We ran vdW-DF on NbCo4Al (F-43m, #216) and found that its density of states within about 0.2 eV of the Fermi level is 1.294 states/eV per atom.
We ran revTPSS on LiCaZnF6 (P312, #149) (at the lattice parameters of LiSrZnF6) (remark: doubtful: a missing or small moment may come from starting with too little spin, or none) and found that its density of states within about 0.2 eV of the Fermi level is 1.092 states/eV per atom.
When In3NAs2 (P3m1, #156) (-2% isotropic strain within the (10-10) plane) is calculated with PBEsol, the density of states within about 0.2 eV of the Fermi level is 0.116 states/eV per atom, the energy relative to the unstrained cell is 6.294 meV/atom and the mean in-plane stress, positive in tension is -2.156 GPa.
When AgCu2AuSn2 (I4mm) (+1.8% shear strain between [110] and [001]) is calculated with HISS+SOC, the density of states within about 0.2 eV of the Fermi level is 0.264 states/eV per atom.
When BaPd2Al3 (P6/mmm, #191) is calculated with BLYP (remark: doubtful: it relaxed to a cell whose proportions differ from the given one's by over 8%), the density of states within about 0.2 eV of the Fermi level is 0.658 states/eV per atom.
When SrPt2SiAl (I-4m2) (on the lattice of SrPt2GaAl) is calculated with rev-vdW-DF2, the density of states within about 0.2 eV of the Fermi level is 0.485 states/eV per atom.
When ordered CaAuP0.5Sb0.5 (P3m1, #156) is calculated with r2SCAN, the density of states within about 0.2 eV of the Fermi level is 0.120 states/eV per atom.
We ran r²SCAN+rVV10 on NiMgGa (Amm2, #38) and found that its density of states within about 0.2 eV of the Fermi level is 0.447 states/eV per atom.
When Pt7Ni (Fm-3m, #225) (-1% isotropic strain within the (001) plane) is calculated with r2SCAN, the density of states within about 0.2 eV of the Fermi level is 1.381 states/eV per atom, the spin polarisation near the Fermi level is -31.61 %, the largest spin moment on one atom is 1.132 μB, the energy relative to the unstrained cell is 2.852 meV/atom and the mean in-plane stress, positive in tension is -3.064 GPa.
When D019 WCo3 (P63/mmc) (-3% biaxial strain in the (0001) plane) is calculated with LDA, the density of states within about 0.2 eV of the Fermi level is 1.041 states/eV per atom, the spin polarisation near the Fermi level is -0.08 % and the largest spin moment on one atom is 0.019 μB.
We ran BEEF-vdW on antiperovskite Mn3PtN (remark: not the ground state) and found that its density of states within about 0.2 eV of the Fermi level is 0.829 states/eV per atom, its spin polarisation near the Fermi level is 13.54 % and its largest spin moment on one atom is 3.238 μB.
We ran r²SCAN-L on ordered Hf0.75Zr0.25 (P-6m2, #187) and found that its density of states within about 0.2 eV of the Fermi level is 0.771 states/eV per atom and its mean Fermi velocity is 3.595 10⁵ m/s.